Simulation summary

We ran r2SCAN with half a core hole on an O atom (neighbours Zn at 1.99 Å (which has 4 O), Zn at 2.00 Å (4 O), Zn at 2.06 Å (4 O), In at 2.20 Å (4 O); 2.74 Å from the defect) at an O vacancy (charge +2; the missing O was bonded to 1 In and 3 Zn; nearest metals Zn at 2.3 Å, Zn at 2.3 Å, Zn at 2.5 Å, In at 2.5 Å and Zn at 3.1 Å) in a-InZnO (In:Zn = 1:3) (broadened by 1 eV, energy scale aligned to the experimental peak of ZnO) (remark: such values missed their lab check; a learned potential made the glass; includes a lasting rearrangement of the glass) and found that its oxygen K-edge photoabsorption onset (defined by σ reaching 0.25 Mb) is 531.28 eV, its spectral centroid Ec of the oxygen K-edge absorption in the range 528 to 548 eV is 538.58 eV, its energy position of peak 1 of 3 in the O K-edge X-ray absorption near-edge structure is 533.4 eV, its E_peak (O K-edge XAS, 2nd of 3 peaks) is 536.3 eV and its O K-edge absorption peak energy (3rd of 3 peaks) is 540.3 eV.

When a recoiling N atom in BN (space group F-43m) (bonded to 4 B, 184-atom cell at 0 K, kicked along [-0.2 -1 -0.57], 29° from pointing at a bonded neighbour, on a line that passes 0.8 Å from the B atom 1.4 Å ahead, one trajectory after a recoil of 35.7 eV) is calculated with r2SCAN molecular dynamics, the potential energy increase ΔU with respect to the ideal lattice after 2.54 fs is 7.09 eV, the potential energy increase ΔU with respect to the ideal lattice after 3.58 fs is 12.77 eV, the potential energy increase ΔU with respect to the ideal lattice after 5.3 fs is 15.03 eV, the potential energy increase ΔU with respect to the ideal lattice after 8.21 fs is 17.14 eV, the potential energy increase ΔU with respect to the ideal lattice after 11.71 fs is 22.34 eV and the potential energy increase ΔU with respect to the ideal lattice after 17.1 fs is 25.18 eV.